hcp Ru(10$\bar{1}$1) dosed at random with O to 16.2 atoms/nm² and then annealed, mean of 2 samples, cut with its top layer 0.34 Å above the next, 105 Å² surface cell by PBEsol + Boltzmann transport (remark: the same calculation in r2SCAN missed its lab check) -> complement of the specularity parameter, 1 - p (0 for specular scattering) 0.869, Δρ·d per surface, thick-film limit, averaged over current directions 7.87 μΩ cm nm, one surface's contribution to (ρ − ρ$_0$)d in a thick film with current along [1$\bar{2}$10] 7.24 μΩ cm nm, one surface's contribution to (ρ − ρ$_0$)d in a thick film with current along [10$\bar{1}$$\bar{2}$] 8.50 μΩ cm nm